Calculated properties

Compound; Space group; Case; Method; Remark; Result
PtCoO2; R-3m; (11-20) surface, 8.4 Å film; PBE+U; -; DOS within ~0.2 eV of EF 0.345 states/eV per atom
CoCuAl₂ (110) surface; P4/mmm, #123; d_slab = 10.2 Å; vdW-DF-cx; -; "DOS within ~0.2 eV of EF 0.478 states/eV per atom; largest local magnetic moment (spin contribution) 0.557 μ_B"
C11b Cr₂Al; -; -; GGA-PBE; -; "DOS within ~0.2 eV of EF 0.884 states/eV per atom; ⟨vF⟩ 2.616 10⁵ m/s"
TiIn; P-6m2; (11-20) surface, 7.7 Å film; GGA-PBE; -; "DOS within ~0.2 eV of EF 1.141 states/eV per atom; DOS spin polarization near EF 13.16 %; largest local magnetic moment (spin contribution) 0.793 μ_B"
TiSi2-type titanium digermanide (100) surface; -; d_slab = 5.1 Å; WC; -; DOS within ~0.2 eV of EF 0.507 states/eV per atom
TiNbRu₂ (110) surface; P4/mmm, #123; d_slab = 6.5 Å; GGA-PBE; doubtful; DOS within ~0.2 eV of EF 0.806 states/eV per atom
body-centered cubic niobium (111) surface; -; d_slab = 4.8 Å; GGA-PBE; -; DOS within ~0.2 eV of EF 0.910 states/eV per atom
palladium; -; (001) film, around 10 Å in thickness; GGA-PBEsol; -; DOS within ~0.2 eV of EF 2.179 states/eV per atom